Computed values

Task: estimate the PBEsol+DMFT result for Ni substituting for Ca in CaAl2O4 (P21/m) (1 in 4).
Answer: maximum long-time d-shell magnetic moment in the paramagnetic phase 1.922 μB and largest instantaneous d-electron local moment 1.944 μB

Task: estimate the DFT (LDA) result for a (1 1 0) slab of tetragonal intermetallic V2Pd3 (I4/mmm) (slab thickness = 7.6 Å).
Answer: net magnetic moment μ 0.32 Bohr magnetons per atom

Task: estimate the SevenNet-0 (machine-learned potential) result for the neutral V_Sn defect in orthorhombic intermetallic Rb4Zn2PbSn (Amm2) (supercell size: 32 atoms, reference: pure elements).
Answer: formation energy 0.99 eV

Task: estimate the vdW-DF-cx result for a neutral Cd vacancy in CsRbCdHgSb2 (P3m1) (24-atom cell, from the pure elements) (remark: doubtful: it includes the strain energy of another functional's geometry).
Answer: formation energy 1.40 eV

Task: estimate the DFT-PBEsol result for trigonal strontium magnesium sulfide Sr2MgS3 (P-3m1).
Answer: calculated largest energy gap near the Fermi level 2.297 eV and calculated E_LUMO − E_HOMO 2.297 eV

Q: What does optB88-vdW give for the neutral V_N defect in cubic Na3N (trisodium nitride) (Pm-3m) (simulation box of 32 atoms)?
A: The average DOS within approximately ±0.4 eV of the Fermi level is 0.240 states/eV per atom.

Q: What does DFT (LDA) give for the neutral V_N defect (site 3 of 6) in triclinic In7N6As (P1) (simulation box of 28 atoms)?
A: The average DOS within approximately ±0.4 eV of the Fermi level is 0.145 states/eV per atom.

Task: estimate the PET-OMat-S (machine-learned potential) result for monoclinic tin silicide Sn7Si5 (Cm).
Answer: mean atomic volume 31.9 Å3/atom

Q: What does DFT-PBEsol give for Zr4Se3S (C2)?
A: The heat of formation is -1.55 eV atom⁻¹.

Task: estimate the MVS result for a (0 1 0) slab of monoclinic niobium telluride Nb2Te3 (C2/m) (slab thickness = 7.3 Å).
Answer: vacuum work function 4.74 eV

Task: estimate the MACE-MPA-0 (machine-learned potential) result for monoclinic intermetallic TaNb3Ru (Cm).
Answer: mixing energy relative to Nb4Ru and Ta4Ru in the R-3m structure 19.22 meV atom⁻¹

Q: What does vdW-DF2 give for the neutral V_Ba defect in rhombohedral barium lanthanum ruthenium oxide Ba2LaRuO6 (R-3) (simulation box of 30 atoms) (remark: not the ground state; doubtful: the moment doesn't fit the electron count, so bands are partly filled on this k-mesh)?
A: The net spin magnetisation per cell is 5.439 μB and the largest on-site spin moment is 1.837 μB.